1. Cd3Zn2SSe4 (space group Cm), neutral Cd monovacancy (V_Cd) (next to 3 S and 1 Se), 30-atom simulation cell: r2SCAN meta-GGA average outward movement of the atoms coordinating the defect site -0.062 Å, maximum change in position of a host atom 0.159 Å
2. Ba4Rh2AuZn (space group P-6m2): r²SCAN+SOC electronic DOS in a window of about ±0.4 eV centered on the Fermi energy 0.748 states/eV per atom
3. BSe, Al on the B site (Al_B) in a sheet, 1 of 32 replaced: HSE06 hybrid DFT ionization potential 6.1 eV
4. Y2Pt3AlGe4 (space group P-4m2), Si on the Ge site (Si_Ge) (site 3 of 3), 1 of 16 replaced: r2SCAN meta-GGA energy of substitution -0.4 eV
5. ZrIr2Zn (space group Fm-3m), neutral Ir vacancy, 32-atom cell, from the pure elements: r²SCAN+SOC E_f 1.3 eV
6. CsBeF3 (space group P212121), (001) surface, 19.4 Å film: HSE06 hybrid DFT calculated lowest direct band-gap energy E_dir 8.325 eV
7. Rb2CdSnTe4 (space group I-42m): HSE06 hybrid DFT calculated widest band gap in the vicinity of the Fermi level 1.667 eV, calculated HOMO-LUMO gap 1.667 eV
8. La2Ni3IrSn4 (space group C222): HSE06 hybrid DFT electronic DOS in a window of about ±0.4 eV centered on the Fermi energy 0.493 states/eV per atom
9. Sc3O (space group P6_322): DFT-LDA (remark: doubtful: it includes the strain energy of another functional's geometry) E_f -1.7 eV atom⁻¹
10. (100) Ti3Ru surface (space group Immm), film 9.2 angstroms in thickness: r2SCAN meta-GGA mean nearest-neighbour (NN) spacing 2.528 Å, separation of the film's two opposite outermost atomic planes 7.599 Å, minimum atomic pair distance r_min 2.409 Å
11. Ba4Cd4P4BrCl3 (space group R3m): r²SCAN+D3(BJ) (remark: doubtful: it includes the strain energy of another functional's geometry) E_f -1.4 eV atom⁻¹
12. c-BN: SCAN median photon energy of the optical transitions 12.98 eV